First-principles data

compound & system & theory & remark & ⁶⁷Zn NMR quadrupolar coupling parameter C_Q [MHz] & EFG asymmetry parameter η \\
\hline
amorphous InGaZnO4 (cooled at 270 K/ps) & Zn atom (bonded to 4 O; to 5 O without the defect; 3.71 Å from the defect) at an O vacancy holding one H (charge +1; as H on metal; the missing O was bonded to 1 In, 1 Ga and 2 Zn; nearest metals Ga at 1.9 Å, In at 2.2 Å, Zn at 2.3 Å, Zn at 2.5 Å and Zn at 3.6 Å) & r²SCAN & such values missed their lab check; a learned potential made the glass; includes a lasting rearrangement of the glass & 21.2 & 0.76 \\